monoclinic hafnia, Nb–F defect pair (Nb_Hf–F_O), charge -1, spin 1/2, on the O site with 3 Hf at a mean 2.08 Å, about C1 symmetry, nucleus: Hf with 7 O at 2.01 to 2.29 Å, 4.01 Å from the atom with the most spin
functional: DD-PBE0 on HSE06 geometries
remark: this charge is never the stable one
net spin on the atom (in its Voronoi cell): 0.004 electrons

HZO in #7, Ti–Mg defect pair (Ti_Hf–Mg_Hf), polar orthorhombic phase, Hf and Zr in alternate (001) planes, charge -1, spin 1/2, about C1 symmetry, nucleus: Ti with 7 O at 1.78 to 2.57 Å, part of the defect, 3.8 Å from the atom with the most spin
functional: hybrid DFT (HSE06)
remark: this charge is never the stable one
net spin on the atom (in its Voronoi cell): -0.001 electrons

cubic diamond (carbon), Ge–B defect pair (Ge_C–B_C), charge 0, spin 1/2, about C3v symmetry, nucleus: C with 1 B at 1.54 Å and 3 C at 1.54 Å, 1.54 Å from the atom with the most spin, mean of 3 alike
functional: r2SCAN on HSE06 geometries
net spin on the atom (in its Voronoi cell): 0.032 electrons

4H-silicon carbide, Ti–Si defect pair (Ti_Si–Si_C), 4H polytype, charge +3, spin 1/2, on the quasi-cubic site of C and the quasi-cubic site of Si, about Cs symmetry, nucleus: Si with 4 C at 1.88 to 1.91 Å, 5.08 Å from the atom with the most spin, mean of 2 alike
functional: r2SCAN on HSE06 geometries
remark: the ground state is unsure
net spin on the atom (in its Voronoi cell): 0.014 electrons

cubic Y2O3 in Ia-3, Zr on Y's site next to interstitial O, charge 0, spin 1/2, on the Y site with 6 O at a mean 2.28 Å, about C1 symmetry, nucleus: Y with 7 O at 2.24 to 2.48 Å, 2.3 Å from the atom with the most spin
functional: PBEsol on HSE06 geometries
remark: this charge is never the stable one
net spin on the atom (in its Voronoi cell): -0.003 electrons

β-silicon nitride in #176, Hf–C defect pair (Hf_Si–C_Si), charge +1, spin 1/2, about C1 symmetry, nucleus: Hf with 5 N at 1.99 to 2.78 Å, part of the defect, 3.22 Å from the atom with the most spin
functional: r2SCAN on HSE06 geometries
net spin on the atom (in its Voronoi cell): -0.004 electrons

diamond cubic silicon, Cu–Sn defect pair (Cu_i–Sn_Si), charge 0, spin 1/2, about C2v symmetry, nucleus: Si with 4 Si at 2.36 Å, 4.71 Å from the atom with the most spin, mean of 2 alike
functional: hybrid DFT (HSE06)
remark: probably depends on the cell's size
net spin on the atom (in its Voronoi cell): 0.005 electrons
net s spin on the atom (in its PAW sphere): 0.003 electrons

zincblende gallium phosphide in #216, vacancy–Mg defect pair (V_P–Mg_Ga), charge +1, spin 1/2, about C3v symmetry, nucleus: P with 4 Ga at 2.36 to 2.37 Å, 5.78 Å from the atom with the most spin, mean of 3 alike
functional: PBEsol on HSE06 geometries
remark: this charge is never the stable one
net spin on the atom (in its Voronoi cell): 0.008 electrons

hafnon (hafnium silicate), N–B defect pair (N_O–B_Si), charge +3, spin 1/2, about C1 symmetry, nucleus: Hf with 8 O at 2.00 to 2.43 Å, 3.32 Å from the atom with the most spin
functional: hybrid DFT (HSE06)
net spin on the atom (in its Voronoi cell): 0.014 electrons
net s spin on the atom (in its PAW sphere): 0.001 electrons
net p spin on the atom (in its PAW sphere): 0.002 electrons
net d spin on the atom (in its PAW sphere): 0.010 electrons

cubic indium(III) oxide, Bi replacing In, charge +1, spin 1/2, on the In site with 6 O at a mean 2.19 Å, about C2 symmetry, nucleus: Bi with 6 O at 2.17 to 2.25 Å, part of the defect and with the most spin
functional: hybrid DFT (HSE06)
net spin on the atom (in its Voronoi cell): 0.190 electrons
net s spin on the atom (in its PAW sphere): 0.230 electrons
net p spin on the atom (in its PAW sphere): -0.042 electrons
net d spin on the atom (in its PAW sphere): -0.002 electrons

α-quartz silica in #154, Sn–Al defect pair (Sn_Si–Al_Si), charge 0, spin 1/2, about C1 symmetry, nucleus: Si with 4 O at 1.59 to 1.62 Å, 3.34 Å from the atom with the most spin
functional: r2SCAN on HSE06 geometries
remark: HSE06, which gave the structure, may spread the hole too far
net spin on the atom (in its Voronoi cell): -0.001 electrons

hexagonal lanthana, O–Hf defect pair (O_i–Hf_La), charge 0, spin 1/2, about Cs symmetry, nucleus: La with 7 O at 2.33 to 2.92 Å, 5.27 Å from the atom with the most spin
functional: PBEsol on HSE06 geometries
remark: this charge is never the stable one
net spin on the atom (in its Voronoi cell): 0.001 electrons

wurtzite GaN in P63mc, interstitial Ru, charge +1, spin 1/2, about Cs symmetry, nucleus: Ru with 6 N at 2.21 to 2.50 Å and 6 Ga at 2.28 to 2.69 Å, part of the defect and with the most spin
functional: r2SCAN on HSE06 geometries
remark: this charge is never the stable one
net spin on the atom (in its Voronoi cell): 0.708 electrons

diamond-cubic germanium, Sb–vacancy pair (E center) (V_Ge–Sb_Ge), at the measured lattice, charge -2, spin 1/2, about Cs symmetry, nucleus: Ge with 4 Ge at 2.45 to 2.49 Å, 4.3 Å from the atom with the most spin, mean of 2 alike
functional: r2SCAN on HSE06 geometries
remark: probably depends on the cell's size
net spin on the atom (in its Voronoi cell): 0.033 electrons

rutile TiO2 in P42/mnm, Ru on Ti's site, charge +2, spin 1, about C2 symmetry, nucleus: Ti with 6 O at 1.83 to 2.12 Å, 3.04 Å from the atom with the most spin, mean of 2 alike
functional: hybrid DFT (HSE06)
net spin on the atom (in its Voronoi cell): 0.005 electrons
net s spin on the atom (in its PAW sphere): 0.002 electrons
net p spin on the atom (in its PAW sphere): 0.004 electrons

α-aluminum oxide in #167, Mn replacing Al, charge 0, spin 2, about C1 symmetry, nucleus: Al with 6 O at 1.85 to 1.97 Å, 2.81 Å from the atom with the most spin
functional: DD-PBE0 on HSE06 geometries
net spin on the atom (in its Voronoi cell): 0.001 electrons

monoclinic ZrO2 in P21/c, Ti on Zr's site next to a vacancy of O, charge -1, spin 1/2, on the O site with 3 Zr at a mean 2.09 Å, about C1 symmetry, nucleus: Zr with 6 O at 2.04 to 2.29 Å, 3.85 Å from the atom with the most spin
functional: hybrid DFT (HSE06)
net spin on the atom (in its Voronoi cell): -0.113 electrons
net s spin on the atom (in its PAW sphere): -0.013 electrons
net p spin on the atom (in its PAW sphere): -0.002 electrons
net d spin on the atom (in its PAW sphere): -0.061 electrons